1. tetragonal AlBiO<sub>4</sub> (I4<sub>1</sub>md): evGW0 computed E<sub>g</sub> 1.92 eV
2. tetragonal InAcSe<sub>2</sub> (I4<sub>1</sub>/amd): optB86b-vdW net magnetization 0.00 μ_B/atom
3. orthorhombic FeCsO<sub>2</sub> (Pbca): hybrid DFT (HSE06) net magnetization 0.00 μ_B/atom
4. KLi2BaNb2As4 (P-4m2), (001) surface: DFT (r2SCAN) WF 1.32 eV
5. triclinic MoWO<sub>5</sub> (P-1): r²SCAN+rVV10 crystal density 7.34 g/cc, signed distance to the hull of all other phases (positive above) 15 meV per atom, cohesion energy 6.33 eV per atom, density of states at the Fermi level 0.10 per eV per atom
6. hexagonal VSnPt<sub>2</sub>Se<sub>6</sub> (P6<sub>3</sub>/mcm): r²SCAN+rVV10 maximum local magnetic moment 2.16 μB, μ_0M_s 0.00 T, magnitude of the spin polarization at the Fermi level 0.00 %, E(lowest non-FM order) − E(FM) -4 meV per magnetic atom
7. tetragonal InPd<sub>14</sub>Te (110) (P4/mmm): DFT (r2SCAN) E<sub>surf</sub> 1.48 J m-2
8. orthorhombic Al<sub>27</sub>Fe<sub>7</sub>N<sub>34</sub> (C222): DFT (r2SCAN) maximum local magnetic moment 3.34 μB, μ_0M_s 0.00 T